Simulation summary

Compound	Symmetry	System	Functional	Remark	Formation energy E_f [eV]
CaZn4Si3	P4/mmm, no. 123	neutral Si vacancy (V_Si) (8-fold site), 32-atom supercell, referenced to the pure elements	r2SCAN+D3(BJ)-ATM	-	0.2
MgSc2Pd4Sn	R-3m, no. 166	neutral Pd vacancy (V_Pd) (next to 3 Mg, 6 Pd, 4 Sc and 1 Sn), 32-atom supercell, referenced to the pure elements	r2SCAN+SOC	doubtful: it includes the strain energy of another functional's geometry	1.6
CuIn2Se3Cl	P1, no. 1	neutral Cu vacancy (V_Cu), 35-atom supercell, referenced to the pure elements	SevenNet-0 (machine-learned potential)	-	0.6
MnAu2Al	P63/mmc	neutral O interstitial, 32-atom cell, from the pure elements	SOGGA	doubtful: it includes the strain energy of another functional's geometry	-2.6
Ca4Au5Si3	Cm, no. 8	neutral Au vacancy (V_Au) (site 3 of 5), 36-atom supercell, referenced to the pure elements	r2SCAN+SOC	doubtful: it includes the strain energy of another functional's geometry	1.6
CaMn2Bi2	P-3m1, no. 164	neutral Mn-on-Bi antisite (Mn_Bi), 30-atom supercell, referenced to the pure elements	rMS-RPBEl	doubtful: it includes the strain energy of another functional's geometry	3.1
Pb6Cd2SeTe7	Pm, no. 6	neutral Cd-on-Pb antisite (Cd_Pb) (site 6 of 6), 32-atom supercell, referenced to the pure elements	DFT-r2SCAN	-	0.2
Na2SO3	P-3, no. 147	neutral native O interstitial (O_i), 36-atom supercell, referenced to the pure elements	r2SCAN+rVV10	-	-2.6
Sr8AuAs5	I-4, no. 82	neutral native As interstitial (As_i), 28-atom supercell, referenced to the pure elements	DFT-PBEsol	-	0.1
La2CN3Cl	Cmmm, no. 65	neutral Cl vacancy (V_Cl), 28-atom supercell, referenced to the pure elements	DFT-HSE06	-	4.5
Mg3Zr	P4/mmm, no. 123	neutral native Mg interstitial (Mg_i), 32-atom supercell, Zr-rich conditions	DFT-r2SCAN	doubtful	2.5
Y4Ir4Ga	C2/m, no. 12	neutral Ga-on-Ir antisite (Ga_Ir) (9-fold site), 27-atom supercell, referenced to the pure elements	DFT (LDA)	doubtful: it includes the strain energy of another functional's geometry	0.0
MgZr3Pt2PdAl2	Cm, no. 8	neutral Al-on-Pt antisite (Al_Pt), 27-atom supercell, referenced to the pure elements	DFT-PBEsol	-	1.7
SrLa2Rh9	R-3m, no. 166	neutral La vacancy (V_La), 36-atom supercell, referenced to the pure elements	SG4	doubtful: it includes the strain energy of another functional's geometry	5.0
Ag2SnBiTe4	P2/m	neutral Ag-on-Sn antisite, 32-atom cell, from the pure elements	DFT-HSE06	doubtful: it includes the strain energy of another functional's geometry	0.9
Ga2Al6As5Sb3	Cm	neutral Sb-on-As antisite (site 4 of 5), 48-atom cell, from the pure elements	optB88-vdW	doubtful: it includes the strain energy of another functional's geometry	0.8